Task: estimate the HSE06 result for CaIrSiSn (Cmc21) (under 2 GPa).
Answer: electronic density of states near the Fermi level (within about 0.2 eV) 0.257 states/eV per atom

Task: estimate the HSE12s result for Au3Cu (Pmmn).
Answer: electronic density of states near the Fermi level (within about 0.2 eV) 0.232 states/eV per atom

Task: estimate the r2SCAN result for SrLaGa8 (C2/m) (+1% biaxial strain in the (001) plane).
Answer: electronic density of states near the Fermi level (within about 0.2 eV) 0.276 states/eV per atom

Q: What does LDA give for Cu3Ni3Cd2 (Pmmm) (with the lattice vectors of Pt3Ni3Cd2)?
A: The electronic density of states near the Fermi level (within about 0.2 eV) is 0.680 states/eV per atom.

Q: What does PBEsol give for LaNiAs (P63/mmc)?
A: The electronic density of states near the Fermi level (within about 0.2 eV) is 0.429 states/eV per atom.

Q: What does rev-vdW-DF2 give for W2SeTe3 (Pm) (+2.25% equibiaxial strain in (001), other strain components zero)?
A: The electronic density of states near the Fermi level (within about 0.2 eV) is 0.238 states/eV per atom, the strain energy per atom is 13.56 meV atom⁻¹ and the average in-plane stress (tensile positive) is 3.861 GPa.

Q: What does r2SCAN give for Y2TeS (P63/mmc)?
A: The electronic density of states near the Fermi level (within about 0.2 eV) is 0.273 states/eV per atom, the VRH shear modulus G is 45.98 GPa, the Hill-averaged Young's modulus is 115.8 GPa, the single-crystal elastic constant C11 is 121.9 GPa, the single-crystal elastic constant C12 is 49.43 GPa and the single-crystal elastic constant C13 is 60.84 GPa.

Q: What does HSEsol give for CeZnIn (P63/mmc) (+2.25% equibiaxial strain in (11-20), other strain components zero) (remark: doubtful: the cells may be in different spin or electronic states, so their differences needn't come from the stated change)?
A: The electronic density of states near the Fermi level (within about 0.2 eV) is 0.452 states/eV per atom, the spin polarization near the Fermi level is -2.47 % and the largest atomic spin magnetic moment is 1.181 μB.